First-principles data

crystal & space group & case & measured & method & remark & average electron effective mass [mₑ] \\
\hline
monoclinic SiO$_{2}$ (silicon(IV) oxide) & C2/c, #15 & ε_[010] = -4.5%, uniaxial & SiO2 (amorphous): electron mass = 0.5 m_e (film, tunnelling effective mass, thermally grown thin oxide, Fowler-Nordheim tunnelling) & DFT-PBEsol & - & 0.53 \\
hexagonal ordered In$_{0.5}$Ga$_{0.5}$Se & P6$_{3}$mc, #186 & - & - & r2SCAN+rVV10 & - & 0.12 \\
rhombohedral Al$_{2}$InGaO$_{6}$ & R3, #146 & ε_[11$\bar{2}$0] = +0.8%, uniaxial & - & DFT-PBEsol & - & 0.30 \\
Au3TaSe3S & R3m & - & - & revPBE & - & 0.19 \\
tetragonal Na$_{3}$HI$_{2}$ & P4/mmm, #123 & - & - & r2SCAN+D3(BJ) & - & 0.67 \\
monoclinic Ge$_{2}$WO$_{5}$ & C2/m, #12 & - & - & DFT-PBEsol & doubtful & 0.93 \\
monoclinic MgZnAl$_{4}$O$_{8}$ & Cm, #8 & (001) plane strained biaxially by -1.5% & - & PBE+D3 & - & 0.37 \\
MoS$_{2}$ (moly disulfide) & - & atomically thin sheet, +4.5% equibiaxial in-plane strain & - & DFT-PBE & - & 0.38 \\
hexagonal Y$_{2}$InGaO$_{6}$ & P$\bar{6}$m2, #187 & sheared by +1.2% between the [11$\bar{2}$0] and [0001] axes & - & DFT-PBE & - & 0.37 \\
Al$_{6}$Te$_{3}$Se$_{2}$S & - & atomically thin sheet & - & PBE+D3(BJ) & - & 0.36 \\
trigonal Ba$_{2}$SrSi$_{6}$N$_{2}$O$_{12}$ & P3, #143 & under 12 GPa & - & DFT-PBE & - & 0.54 \\
pyrochlore Y2Hf2O7 & Fd-3m & +1% uniaxial strain along [110] & - & DFT-PBE & doubtful: the differences between the cells may be largely numerical noise or rounding & 0.64 \\